First-principles data

stannite Cu₂CdSiTe₄ [#121], Se_Cu, 1-in-8 replacement
functional: revPBE0
remark: doubtful
computed widest band gap in the vicinity of the Fermi level: 1.351 eV
computed occupied-unoccupied gap: 1.351 eV

NaCd₁₅O₁₆ [#229]
functional: mBEEF
average DOS within approximately ±0.4 eV of the Fermi level: 0.464 states/eV per atom

ScAu₅, (010)-oriented slab, ≈8 Å thick, Au → Pt substitution at the outermost Au sites
functional: GGA-PBEsol
electron work function: 5.0 eV

V₅MoFe₂ [#139], W_Mo, 1-in-4 replacement
functional: r2SCAN+rVV10
energy of substitution: 0.2 eV

Mg₂GeSiAs₄ [#82]
functional: MACE-MPA-0+D3(BJ) (machine-learned potential)
E_f: -0.3 eV atom⁻¹

ScFeAl₅ [#123], V_Al⁰ (11-fold site), supercell size: 28 atoms, reference: pure elements
functional: DFT-LDA
remark: doubtful: it includes the strain energy of another functional's geometry
formation enthalpy: 2.7 eV

MnFeCoPd [#99], Fe_Mn⁰, 32 atoms per supercell
functional: r²SCAN
average DOS within approximately ±0.4 eV of the Fermi level: 0.656 states/eV per atom
spin polarization P close to the Fermi level: -50.66 %
total magnetization of the cell: 66.98 Bohr magnetons
largest local magnetic moment (spin contribution): 3.565 Bohr magnetons

CoPdNi [C2/m], (100) surface, 5.3 Å film
functional: HISS
average DOS within approximately ±0.2 eV of the Fermi level: 0.223 states/eV per atom
spin polarization P close to the Fermi level: 7.41 %
largest local magnetic moment (spin contribution): 2.378 Bohr magnetons

In2SSe2, Te substituting for Se (site 1 of 2) in a sheet, 1 in 8
functional: HSE
computed widest band gap in the vicinity of the Fermi level: 1.987 eV
computed occupied-unoccupied gap: 1.987 eV

TaP [#109], Cᵢ⁰, 36 atoms per supercell
functional: HSE
computed occupied-unoccupied gap: 0.000 eV

ZrIr₂ [#141], Ta_Zr, 1-in-8 replacement
functional: HSE
energy of substitution: 0.2 eV

In₃Sn [#221], Sn_In⁰, 32-site supercell, μ_In at the In-rich limit
functional: DFT-LDA
remark: doubtful: it includes the strain energy of another functional's geometry
formation enthalpy: -0.2 eV

zincblende CdTe
functional: r²SCAN
a-axis lattice constant: 6.558 angstrom
ρ: 5.652 g/cm³
average nearest-neighbour interatomic distance: 2.840 angstrom
average distance between Te and its 4 nearest neighbours: 2.840 angstrom
experimental value: a = 6.477 Å (sphalerite, 298 K), density 5.85 g/cm³ (cubic)

Ag4Hg3Sn2Se9 [P1], Cu substituting for Hg (site 1 of 3), 1 in 6
functional: vdW-DF-C09
remark: doubtful: it includes the strain energy of another functional's geometry
energy of substitution: 0.6 eV

NbRu₃Ni₂Al₄ [#38], (010) facet, 4.2-Å-thick slab
functional: r2SCAN-L
electron work function: 4.7 eV

BeTl2GeTe4 [I-42m]
functional: GGA-PBEsol
E_f: -0.2 eV atom⁻¹